Q: What does r²SCAN give for AuAlSi2 (space group C2/m)?
A: The enthalpy of formation is -0.17 eV/atom.

Task: estimate the r²SCAN result for Be23Si5N22 (space group Pmm2).
Answer: enthalpy of formation -1.25 eV/atom

Q: What does r²SCAN give for HfY2Si (space group C2/m)?
A: The enthalpy of formation is -0.48 eV/atom.

Q: What does r²SCAN give for Nb5Ca6S16 (space group Cm) (NM calculation)?
A: The enthalpy of formation is -1.68 eV/atom.